First-principles data

With r²SCAN, we obtain for CdSiF6 (space group R-3) a low-frequency dielectric constant of 5.2.

Calculations on BaPH (space group R3m) with PBEsol (remark: doubtful) yield a low-frequency dielectric constant of 15.9.

With r²SCAN, we obtain for rhombohedral barium titanium oxide (space group R3m) (remark: doubtful: two programs disagree under PBEsol) a low-frequency dielectric constant of 37.8. In the lab, BaTiO3 (R3m) shows a static permittivity of 500 (trigonal perovskite, 173 to 203 K, approximate, below 100 MHz).

With r²SCAN, we obtain for Sr3CaS4 (space group P4/mmm) (under biaxial strain of +3% in the (100) plane, other dimensions fixed) a low-frequency dielectric constant of 13.6.

Calculations on Li2PbF6 (space group P-31m) with PBEsol yield a low-frequency dielectric constant of 8.1.

Calculations on zinc hexafluorostannate (space group Fm-3m) with PBEsol yield a low-frequency dielectric constant of 5.9.

With r²SCAN, we obtain for Cs2HgClBr3 (space group Immm) (-0.5% biaxial strain in the (100) plane) a low-frequency dielectric constant of 10.2.

Calculations on TiHf3O8 (space group C2/m) with r²SCAN yield a low-frequency dielectric constant of 72.3.

Calculations on Y2GaScInN5 (space group Cm) with PBEsol yield a low-frequency dielectric constant of 12.7.

Calculations on NbTaGa2Ba2O10 (space group P-1) (under biaxial strain of +2.4% in the (001) plane, other dimensions fixed) with r²SCAN yield a low-frequency dielectric constant of 35.6.

With r²SCAN, we obtain for InAl5Ga2N8 (space group Pm) a low-frequency dielectric constant of 9.1.

Calculations on magnesium telluride (space group R3m) with r²SCAN yield a low-frequency dielectric constant of 7.3. Experiment gives MgTe (β, wurtzite, P63mc) a static permittivity of 6.1.

Calculations on Zn2PBr (space group I-42d) (under uniaxial strain of -1% in the [001] direction) with PBEsol yield a low-frequency dielectric constant of 12.7.

Calculations on Ba4Se3Te (space group I4/mmm) with r²SCAN yield a low-frequency dielectric constant of 13.1.

Calculations on SrPbAlTaO6 (space group F-43m) with PBEsol yield a low-frequency dielectric constant of 68.9.

With r²SCAN, we obtain for Ga4SrO7 (space group C2/c) (under uniaxial strain of -0.75% in the [010] direction) a low-frequency dielectric constant of 9.4.

Calculations on AlIrTaLi (space group F-43m) (at 12 gigapascals) with r²SCAN yield a low-frequency dielectric constant of 28.8.

With r²SCAN, we obtain for zinc telluride (under uniaxial strain of -0.8% in the [111] direction) a low-frequency dielectric constant of 10.4. In experiments on unstrained ZnTe (zincblende, F-43m), the static permittivity is 10.4.

Calculations on HfZrGe2O8 (space group I-4) with PBEsol yield a low-frequency dielectric constant of 18.1.

Calculations on InNaGeF6 (space group P312) with r²SCAN yield a low-frequency dielectric constant of 11.0.

Calculations on TiAg4Te4 (space group I-42m) with r²SCAN yield a low-frequency dielectric constant of 10.7.

With r²SCAN, we obtain for AuK5I2Br2 (space group Cm) a low-frequency dielectric constant of 5.3.

Calculations on LiScAlBiO6 (space group R3) (-1.5% uniaxial strain along [1-100]) with r²SCAN yield a low-frequency dielectric constant of 14.1.

With r²SCAN, we obtain for titania-II (under uniaxial strain of +1.2% in the [010] direction) a low-frequency dielectric constant of 63.7. Measurements on unstrained TiO2 (phase not stated) find a static permittivity of 100 (same at 1 MHz).

Calculations on ZnNa4As2 (space group R-3m) with PBEsol (remark: doubtful) yield a low-frequency dielectric constant of 10.3.

Calculations on TiAg2Cs2S4 (space group C222) with PBEsol yield a low-frequency dielectric constant of 9.7.

With r²SCAN, we obtain for MgSrS2O8 (space group R-3) a low-frequency dielectric constant of 8.3.

With PBEsol, we obtain for AlZnBO4 (space group I-4) a low-frequency dielectric constant of 7.0.

With PBEsol, we obtain for SrO3 (space group Aea2) (at 5 gigapascals) a low-frequency dielectric constant of 8.9.

With r²SCAN, we obtain for stannic oxide (space group C2/m) a low-frequency dielectric constant of 11.5. In the lab, SnO2 (cassiterite, P42/mnm) shows a static permittivity of 14 (natural mineral grains).

Calculations on MgZn3Te4 (space group Pm) with r²SCAN yield a low-frequency dielectric constant of 9.6.

With PBEsol, we obtain for SrGa2SiN4 (space group I-42m) a low-frequency dielectric constant of 13.2.